DFT results

When InTe (I4/mcm) is measured, the formation enthalpy is -17.2 kcal/mol (298 K). PET-MAD-S 1.6 (machine-learned potential) predicts that monoclinic indium monotelluride (C2/m) (remark: doubtful: it includes the strain energy of another functional's geometry) has an enthalpy of formation of -0.42 eV per atom.
DFT (r2SCAN) gives trigonal ordered Si0.5Ge0.5 (P3m1) (remark: doubtful: it includes the strain energy of another functional's geometry) an enthalpy of formation of 0.01 eV per atom.
DFT-PBE gives orthorhombic Sc3TaO7 (C222_1) (remark: doubtful: it includes the strain energy of another functional's geometry) an enthalpy of formation of -3.26 eV per atom.
DFT-PBEsol predicts that Sc4InB2N7 (Cm) (remark: doubtful: it includes the strain energy of another functional's geometry) has an enthalpy of formation of -1.10 eV per atom.
DFT-PBE predicts that rhombohedral bismuth phosphide (R3m) has an enthalpy of formation of 0.05 eV per atom.
MACE-MPA-0 (machine-learned potential) predicts that Th2PdAu3 (P-6m2) has an enthalpy of formation of -0.73 eV per atom.
DFT-PBE predicts that monoclinic SrFe2Si9 (C2/c) has an enthalpy of formation of -0.18 eV per atom.
When RuSi (phase not stated) is measured, the formation enthalpy is -84.5 kJ/mol (298 K). DFT-PBE gives CsCl-type RuSi (Pm-3m) an enthalpy of formation of -0.61 eV per atom.
When CdTe (F-43m) is measured, the formation enthalpy is -99.6 kJ/mol, or -0.516 eV/atom (298 K). DFT-PBE gives rock-salt cadmium telluride an enthalpy of formation of -0.28 eV per atom.
DFT-PBEsol gives wolframite-type InVO4 (P2/c) an enthalpy of formation of -2.08 eV per atom.
PET-OMAD-S (machine-learned potential) gives orthorhombic zinc aluminum selenide (Aem2) an enthalpy of formation of -0.78 eV per atom.
DFT-PBE predicts that rhombohedral cadmium metastannate (R32) has an enthalpy of formation of -1.38 eV per atom.
DFT-PBEsol predicts that rhombohedral Li2TaNbS6 (R3) has an enthalpy of formation of -0.98 eV per atom.
PBE+D3(BJ) predicts that trigonal ordered HfS0.5Se1.5 (P-3m1) (P-3m1 order with 25% unlike pairs) has an enthalpy of formation of -1.43 eV per atom.
PET-OMat-S (machine-learned potential) gives tetragonal Na2BaNI (P4/mmm) an enthalpy of formation of -0.58 eV per atom.
DFT-PBEsol predicts that Hf2SC MAX phase has an enthalpy of formation of -1.45 eV per atom.
DFT-PBEsol gives hexagonal CeNiSn (P6_3/mmc) an enthalpy of formation of -0.53 eV per atom.
DFT-PBEsol predicts that monoclinic Na2CeYSe4 (C2/m) has an enthalpy of formation of -1.63 eV per atom.
MACE-MPA-0 (machine-learned potential) gives trigonal Ba3Hf2ZrO9 (P-3m1) an enthalpy of formation of -3.48 eV per atom.
DFT (LDA) predicts that Hf2N2Se (P-3m1) (remark: doubtful: it includes the strain energy of another functional's geometry) has an enthalpy of formation of -1.90 eV per atom.
PET-OMat-S (machine-learned potential) predicts that hexagonal BNbC2 (P6_3mc) has an enthalpy of formation of 0.61 eV per atom.
PW91 predicts that a 2D slab of ordered Mg0.5Cd0.5Cl2 (remark: doubtful: it includes the strain energy of another functional's geometry) has an enthalpy of formation of -1.55 eV per atom.
PBE+U gives monoclinic RbKNiO2 (C2/c) an enthalpy of formation of -1.23 eV per atom.
Measurements on SiC (P63mc) find a formation enthalpy of -65.2 kJ/mol, or -0.338 eV/atom (6H, 298 K). DFT (r2SCAN) gives 6H-silicon carbide (started as P63mc (form 2)) an enthalpy of formation of -0.36 eV per atom.